First-principles data

Task: estimate the r2SCAN result for ZrHf2Sc2 (space group R-3m).
Answer: formation enthalpy 0.09 eV atom⁻¹

Task: estimate the r²SCAN+rVV10 result for Ta3Te4S2 (space group C2/m).
Answer: formation enthalpy -0.68 eV atom⁻¹

Q: What does r2SCAN give for La2RhZnIn (space group P21/m)?
A: The formation enthalpy is -0.64 eV atom⁻¹.

Q: What does r²SCAN+rVV10 give for Sn2AgLaSe4 (space group P2/m)?
A: The formation enthalpy is -0.90 eV atom⁻¹.

Task: estimate the r²SCAN+U result for Na4PuO4(OH)3·2H2O (space group P-1).
Answer: formation enthalpy -1.65 eV atom⁻¹

Task: estimate the r²SCAN+rVV10 result for Bi4CuRh3Sr2 (space group P-4m2).
Answer: formation enthalpy -0.41 eV atom⁻¹

Q: What does r²SCAN+rVV10 give for InRbTe (space group Cmcm)?
A: The formation enthalpy is -0.82 eV atom⁻¹.

Task: estimate the r²SCAN+rVV10 result for TmNaCs2Br6 elpasolite.
Answer: formation enthalpy -2.11 eV atom⁻¹

Task: estimate the r2SCAN result for Cu2MgSr (space group P63/mmc).
Answer: formation enthalpy -0.05 eV atom⁻¹

Task: estimate the r2SCAN result for Ta3Al (space group Pm-3n).
Answer: formation enthalpy -0.15 eV atom⁻¹
Experiment gives Ta3Al (phase not stated) a formation enthalpy of -37.2 kJ/mol (298 K, Knudsen effusion mass spectrometry).

Q: What does r²SCAN+U give for Hg2PuF8 (space group I-4)?
A: The formation enthalpy is -2.62 eV atom⁻¹.

Q: What does r²SCAN+rVV10 give for PuCd2RbCl8 (space group P-1)?
A: The formation enthalpy is -1.86 eV atom⁻¹.

Task: estimate the r2SCAN result for Cu2ZrHfSi4 (space group P4mm).
Answer: formation enthalpy -0.51 eV atom⁻¹

Task: estimate the r2SCAN result for V4TiSi3 (space group I4/mcm).
Answer: formation enthalpy -0.59 eV atom⁻¹

Q: What does r2SCAN give for SnIr3La2 (space group R-3m)?
A: The formation enthalpy is -0.72 eV atom⁻¹.

Task: estimate the r²SCAN+U result for Li2MnCr2Ti2P6O24 (space group P-1).
Answer: formation enthalpy -2.66 eV atom⁻¹